PBEsol predicts that TiNb2Mn3 in P4/mmm (-1% [100] uniaxial strain) has a volume of 13.4 Å³ per atom.
HSE06 predicts that Ca2Rh3Ni in R-3m (+1% [1-100] uniaxial strain) has a volume of 17.0 Å³ per atom.
sX-LDA predicts that MoSiC2 in R3m has a DOS within ~0.2 eV of EF of 0.247 states/eV per atom and a Fermi velocity averaged over the Fermi surface of 4.251 10⁵ m/s.
PBEsol gives Zn6Se5O in P31m a CBM effective mass of 0.09 m_0.
r2SCAN predicts that AuGaTe2 in I-42d has a lowest optical-branch frequency at the BZ center (negative for an imaginary mode) of 19.64 1/cm.
MACE-MPA-0 (machine-learned potential) gives MgInAlO4 in Imma (remark: without LO-TO splitting) a highest phonon wavenumber at q = 0 (without LO–TO splitting) of 637 1/cm.
LAK gives CrMnAl in I4mm a volume of 12.1 Å³ per atom.
SCAN+rVV10 gives WPt2S6 in C2/m a ΔEf of -0.44 eV per atom.